DFT results

Crystal & Case & Theory & Remark & Isotropic part of the nitrogen-14 hyperfine tensor [MHz] & Nitrogen-14 anisotropic hyperfine parameter (A∥ − a)/2 [MHz] & C_Q(¹⁴N) [MHz] & Local spin population from Voronoi analysis [electrons] \\
\hline
β-silicon nitride & Ge at the N position, charge -2, spin 1/2, on the N site with 3 Si at a mean 1.74 Å, about Cs symmetry, nucleus: N with 3 Si at 1.74 to 1.75 Å, 2.67 Å from the atom with the most spin & PBEsol on HSE06 geometries & this charge is never the stable one & 1.63 & 0.91 & -1.91 & 0.032 \\